Formula	Symmetry	Case	Method	Remark	Result
NiSiGe	P4/mmm	2/2 SL	DFT (r2SCAN)	-	bulk modulus K 138 GPa
MnCoN2	P-4m2	1/1 SL	SevenNet-0 (machine-learned potential)	-	bulk modulus K 242 GPa
TiSnS4	Imma	1/1 SL	PET-OMat-S (machine-learned potential)	-	ΘD (elastic) 309.8 K
BaSrGaNbO6	F-43m	1/1 SL	hybrid DFT (HSE06)	-	formation energy per atom -2.82 eV atom⁻¹
TiCo	Pm-3m	-	EAM (force field)	-	volume per atom 14.2 Å^3/atom
BaPtInGe2	I4mm	-	DFT (r2SCAN)	-	calculated density 8.378 g cm⁻³; average nearest-neighbour interatomic distance 2.769 Å; lattice parameter a 4.689 Å; c-axis length 10.68 Å; average bond length from In to its 5 closest atoms 2.831 Å
K2ScInO4	P-3m1	1/1 SL	DFT (PBEsol)	-	absorption edge at α = 10 μm⁻¹ 4.352 eV; reflectance at 589 nm 12.74 %; index of refraction n for 589 nm light 2.110; k (589 nm) 0.000; index of refraction n for 193 nm light 2.175; k (193 nm) 0.784
Cr3Mo3Si2	R-3	2/2 SL	PET-OMat-S (machine-learned potential)	-	volume per atom 13.2 Å^3/atom
SiS2	-	sheet, two layers, turned 180°, S over S	rVV10	-	calculated energy gap 1.26 eV
HfTiIr2	P4/mmm	1/1 SL	DFT (r2SCAN)	-	DOS near EF (about ±0.4 eV) 0.797 states/eV per atom
cubic perovskite YAlO3	Pm-3m	-	G0W0+BSE	-	median optical excitation energy 8.806 eV
Sn2Bi2Te3Se3	Pm	1/1 SL	r2SCAN+rVV10	-	average bond length from Te to its 6 closest atoms 3.267 Å; average bond length from Se to its 6 closest atoms 3.245 Å
Zr2Mn2Co2SnPb	P-4m2	1/1 SL	DFT (r2SCAN)	not the ground state; doubtful: the cells may be in different spin or electronic states, so their differences needn't come from the stated change	volume per atom 16.9 Å^3/atom
ZnSiAsP	P-4	2/2 SL	DFT (r2SCAN)	-	harmonic mean of the directional hole effective masses 0.270 mₑ
inverse Heusler Mn2CoSi	F-43m	-	DFT (r2SCAN)	doubtful	DOS near EF (about ±0.4 eV) 0.466 states/eV per atom; spin polarisation near the Fermi level 96.66 %; highest spin moment of any atom 3.023 μB
GeSeS	P-4m2	2/2 SL	TASK	-	harmonic mean of the directional hole effective masses 0.797 mₑ; median optical excitation energy 6.522 eV
PbSn2S2Se	Cmc21	-	DFT-LDA	doubtful: it includes the strain energy of another functional's geometry	formation energy per atom -0.47 eV atom⁻¹
Re2S2SeTe	P3m1	-	r2SCAN+D3(BJ)	-	volume per atom 19.9 Å^3/atom
Sr2SiGeO6	Pmma	2/2 SL	DFT (r2SCAN)	-	formation energy per atom -2.75 eV atom⁻¹
NbVC2	P4/mmm	1/1 SL	RPA@r2SCAN	-	formation energy per atom -0.51 eV atom⁻¹
NiGe2	Fm-3m	-	DFT (PBEsol)	-	DOS near EF (about ±0.4 eV) 0.371 states/eV per atom; shear modulus (VRH average) 35.02 GPa; polycrystalline Young's modulus (Hill) 96.04 GPa; elastic tensor component C11 168.0 GPa; elastic tensor component C12 102.3 GPa; elastic tensor component C44 36.57 GPa
Zr2CuRh	Cmmm	2 + 2 superlattice	DFT (PBEsol)	-	DOS near EF (about ±0.4 eV) 0.901 states/eV per atom; spin polarisation near the Fermi level -0.18 %; highest spin moment of any atom 0.021 μB
HfZrCS	P-6m2	-	DFT (PBEsol)	-	formation energy per atom -1.48 eV atom⁻¹
Sr6SnSiO2	P4/mmm	1/1 SL	DFT (r2SCAN)	-	formation energy per atom -1.59 eV atom⁻¹
In4HgSeTeS	P2/m	3/3 SL	DFT (r2SCAN)	-	volume per atom 26.4 Å^3/atom
NbPd2	Immm	-	DFT-LDA	-	calculated energy gap 0.00 eV
Ir2Co3Ni3	Pmn21	2 + 2 superlattice	hybrid DFT (HSE06)	-	DOS near EF (about ±0.4 eV) 0.308 states/eV per atom; spin polarisation near the Fermi level -9.66 %; highest spin moment of any atom 2.227 μB
Ti3Te	Cmcm	-	r2SCAN+SOC	-	DOS near EF (about ±0.4 eV) 0.892 states/eV per atom
NbW5	C2/m	-	r2SCAN+SOC	-	calculated energy gap 0.00 eV
VIrNiSi3	R3m	-	r2SCAN+rVV10	-	volume per atom 14.2 Å^3/atom
MgCdCo2Ni2In2	P-4m2	1 + 1 superlattice	PBEsol+SOC	-	magnetization M 0.11 μB/atom
3R-AgInO2	-	-	DFT (r2SCAN)	-	formation energy per atom -1.27 eV atom⁻¹